Simulation summary

* pre-reaction complex of the gas-phase protolysis Ti(NH₂)₃Cl + NH₃ → Ti(NH₂)₄ + HCl, spin-zero state: ωB97X-D3(BJ) Ti-Cl distance (bond that the reaction breaks) 2.30 Å, Ti-Cl Mayer bond order (bond that the reaction breaks) 0.88, H-N distance (bond that the reaction breaks) 1.01 Å, H-N Mayer bond order (bond that the reaction breaks) 0.97, Ti-N distance (bond that the reaction forms) 2.35 Å, Ti-N Mayer bond order (bond that the reaction forms) 0.29
* gas-phase protolysis TiCp(OH)2Cl + H2O → TiCp(OH)3 + HCl: ωB97X-D3(BJ) Ti-Cl distance (reacting bond in the first reactant) 2.25 Å, Ti-Cl Mayer bond order (reacting bond in the first reactant) 1.01, Hirshfeld charge on the Ti in the first reactant 0.47 e, H-O distance (reacting bond in the second reactant) 0.96 Å, H-O Mayer bond order (reacting bond in the second reactant) 1.00